Computed values

CeAsO3 (P21/m) by r2SCAN+U → density of states effective mass for electrons 4.3 m₀, CB effective density of states at room temperature 2.2e+20 per cm³, energy separation to the next conduction band of the same spin 0.02 eV, energy separation to the opposite-spin conduction band minimum 0.23 eV, mdh* 27 m₀, hole effective density of states (Nv) at room temperature 3.5e+21 per cm³
Br₃Cl (P-1, No. 2) by r2SCAN+rVV10 → electron mass 11° off the c-axis 0.88 m₀, effective electron mass at 12° to the [1−10] direction 1.4 m₀, electron effective mass along [110] 14 m₀